DFT results

AlBN₂ in Pmm2 | rVV10 | mean atomic volume 11 Å³/atom